| Compound | Symmetry | System | Method | Result |
|---|---|---|---|---|
| trigonal ordered In0.5Al0.5N | P3m1 | [0001] axis strained uniaxially by -4.5% | DFT-PBEsol | total energy per atom referenced to zero strain 22.58 meV per atom; uniaxial stress (tension positive) -11.70 GPa |
| tetragonal WTeMo2O12 | I4mm | (001) plane strained biaxially by +1% | DFT-PBE | total energy per atom referenced to zero strain 4.147 meV per atom; average in-plane stress (σxx + σyy)/2 (tensile > 0) 5.013 GPa |
| Mn2FeCo | Pmm2 | +2% uniaxial strain along [001], other dimensions held | MEAM (force field) | total energy per atom referenced to zero strain 3.348 meV per atom; uniaxial stress (tension positive) 4.418 GPa |
| Ni2GeSi | Pmc21 | -3% uniaxial strain along [100] | MACE-MPA-0 (machine-learned potential) | total energy per atom referenced to zero strain 2.090 meV per atom; uniaxial stress (tension positive) -1.730 GPa |
| rhombohedral ordered InP0.5As0.5 | R3m | (0001) plane strained biaxially by +1.5% | DFT-PBEsol | total energy per atom referenced to zero strain 4.537 meV per atom; average in-plane stress (σxx + σyy)/2 (tensile > 0) 1.786 GPa |
| hexagonal K5AgS3 | P-62m | (0001) plane strained biaxially by +1.5% | DFT-PBEsol | total energy per atom referenced to zero strain 2.400 meV per atom; average in-plane stress (σxx + σyy)/2 (tensile > 0) 0.817 GPa |
| monoclinic ScIn4GaN6 | C2/m | (001) plane strained biaxially by -0.8% | MACE-MPA-0 (machine-learned potential) | total energy per atom referenced to zero strain 1.426 meV per atom; average in-plane stress (σxx + σyy)/2 (tensile > 0) -2.290 GPa |
| orthorhombic AgAuS | Fddd | (001) plane strained biaxially by -1.2% | DFT-PBEsol | total energy per atom referenced to zero strain 0.399 meV per atom; average in-plane stress (σxx + σyy)/2 (tensile > 0) -0.226 GPa |
| cubic WS3 (tungsten trisulfide) | Pm-3m | (111) biaxial strain, ε∥ = +2.4%, ε⊥ = 0 | optB88-vdW | total energy per atom referenced to zero strain 17.37 meV per atom; average in-plane stress (σxx + σyy)/2 (tensile > 0) 4.445 GPa |
| monoclinic Hf2TiVO8 | Cm | (100) plane strained biaxially by -2% | SevenNet-0 (machine-learned potential) | total energy per atom referenced to zero strain 7.371 meV per atom; average in-plane stress (σxx + σyy)/2 (tensile > 0) -4.449 GPa |
| thortveitite-type yttrium disilicate | - | +1% [001] uniaxial strain, lateral dimensions fixed | DFT-PBE | total energy per atom referenced to zero strain 0.697 meV per atom; uniaxial stress (tension positive) 1.859 GPa |
| trigonal MgZn5O6 | P31m | (10-10) plane strained biaxially by -1% | PET-OMAD-S (machine-learned potential) | total energy per atom referenced to zero strain 1.301 meV per atom; average in-plane stress (σxx + σyy)/2 (tensile > 0) -1.710 GPa |
| hexagonal MoSSe | P-6m2 | (0001) plane strained biaxially by +2.4% | PET-OMAD-S+D3(BJ) (machine-learned potential) | total energy per atom referenced to zero strain 15.71 meV per atom; average in-plane stress (σxx + σyy)/2 (tensile > 0) 5.804 GPa |
| tetragonal LiAgSe | P4/nmm | (001) plane strained biaxially by +2% | DFT-PBE | total energy per atom referenced to zero strain 3.155 meV per atom; average in-plane stress (σxx + σyy)/2 (tensile > 0) 1.319 GPa |
| MoWO6 | Amm2 | +1.6% biaxial strain in the (001) plane | PET-OMat-S (machine-learned potential) | total energy per atom referenced to zero strain 6.990 meV per atom; average in-plane stress (σxx + σyy)/2 (tensile > 0) 4.552 GPa |
| hexagonal WN2 (tungsten dinitride) | P6_3/mmc | [0001] axis strained uniaxially by +2.4% | DFT-PBEsol | total energy per atom referenced to zero strain 14.73 meV per atom; uniaxial stress (tension positive) 20.99 GPa |
| monoclinic In2GaAlN4 | Cm | (001) plane strained biaxially by +2% | GFN1-xTB (tight binding) | total energy per atom referenced to zero strain 4.779 meV per atom; average in-plane stress (σxx + σyy)/2 (tensile > 0) 2.493 GPa |
| hexagonal TiOsP | P-62m | (10-10) plane strained biaxially by -1% | vdW-DF2 | total energy per atom referenced to zero strain 3.070 meV per atom; average in-plane stress (σxx + σyy)/2 (tensile > 0) -3.443 GPa |
| W3MoSe5Te3 | Pm | +1.8% shear strain between [010] and [001] | MACE-MPA-0+D3(BJ) (machine-learned potential) | total energy per atom referenced to zero strain 0.365 meV per atom; tangential stress 0.294 GPa |
| WMo | Cmmm | +3% shear strain between [100] and [001] | EAM (force field) | total energy per atom referenced to zero strain 5.934 meV per atom; tangential stress 4.009 GPa |
| monoclinic SnGe2Te3 | Cm | (100) plane strained biaxially by -1% | DFT-PBE | total energy per atom referenced to zero strain 1.859 meV per atom; average in-plane stress (σxx + σyy)/2 (tensile > 0) -0.980 GPa |
| Mo6PbS8 | R-3 | +3% biaxial strain in the (0001) plane | SevenNet-0 (machine-learned potential) | total energy per atom referenced to zero strain 8.771 meV per atom; average in-plane stress (σxx + σyy)/2 (tensile > 0) 2.227 GPa |
| B1 scandium arsenide | - | (001) plane strained biaxially by +2% | PET-OMat-S (machine-learned potential) | total energy per atom referenced to zero strain 9.976 meV per atom; average in-plane stress (σxx + σyy)/2 (tensile > 0) 3.670 GPa |
| Co2Pt2PdNi | C2/m | +1% biaxial strain in the (001) plane | EAM (force field) | total energy per atom referenced to zero strain 2.038 meV per atom; average in-plane stress (σxx + σyy)/2 (tensile > 0) 2.524 GPa |